Calculated properties

Bi<sub>3</sub>SbSeSTe<sub>4</sub>, two-dimensional crystal | DFT-PBE (remark: doubtful) | electron affinity: 4.10 eV